crystal & space group & system & theory & result \\
\hline
wurtzite GaN & P63mc & As on N's site, charge 0 & r²SCAN & Ga Bader charge averaged over 4 atoms located 2.3 Å from the center of the defect 1.42 e; atoms-in-molecules (AIM) charge of one gallium atom 3.2 Å from the defect's center 1.63 e; N Bader charge averaged over 10 atoms located 3.3 Å from the center of the defect -1.61 e; atoms-in-molecules (AIM) charge of one gallium atom 3.7 Å from the defect's center 1.62 e; atoms-in-molecules (AIM) charge of one nitrogen atom 5.2 Å from the defect's center -1.63 e \\
beta-Ga2O3 & C2/m & interstitial O, charge -2 & r²SCAN & Ga Bader charge averaged over 2 atoms located 3.0 Å from the center of the defect 1.98 e; O Bader charge averaged over 2 atoms located 3.4 Å from the center of the defect -1.31 e; O Bader charge averaged over 2 atoms located 4.1 Å from the center of the defect -1.31 e \\